With r2SCAN on rescaled RPBE geometries, we obtain for Br trapped at a vacancy in Ni (space group Fm-3m) (ferromagnetic, Br next to 12 Ni) (remark: not checked against measurements; the small cell strains the interstitial, raising its energy; this functional tends to overestimate metals' moments) a ZPE-uncorrected E_bind(Br_i–vacancy) with attraction taken as positive of 5.61 eV and a vacancy trapping energy of interstitial bromine (ZPE from RPBE, positive if trapping is favorable) of 5.64 eV.
With RPBE on rescaled r2SCAN geometries, we obtain for one Br atom captured by the C monovacancy in WC (space group P-6m2, No. 187) (Br next to 6 W and 8 C) (remark: not checked against measurements; the small cell strains the interstitial, raising its energy) a ZPE-uncorrected E_bind(Br_i–vacancy) with attraction taken as positive of 7.06 eV and a Br–vacancy binding energy (relative to interstitial Br, positive for attraction, with r2SCAN ZPE correction) of 7.05 eV.
With RPBE on rescaled r2SCAN geometries, we obtain for Br trapped at a vacancy of N in Ti2N (space group P42/mnm) (Br next to 6 Ti) (remark: not checked against measurements) a ZPE-uncorrected E_bind(Br_i–vacancy) with attraction taken as positive of 1.81 eV and a Br–vacancy binding energy (relative to interstitial Br, positive for attraction, with r2SCAN ZPE correction) of 1.81 eV.
Calculations on one Br atom captured by the Al monovacancy in CoAl (space group Pm-3m, No. 221) (Br next to 8 Co and 6 Al) with r2SCAN+rVV10 on rescaled r2SCAN geometries (remark: not checked against measurements; run without spin, though r2SCAN would give the crystal moments; the small cell strains the interstitial, raising its energy) yield a ZPE-uncorrected E_bind(Br_i–vacancy) with attraction taken as positive of 7.75 eV and a Br–vacancy binding energy (relative to interstitial Br, positive for attraction, with r2SCAN ZPE correction) of 7.79 eV.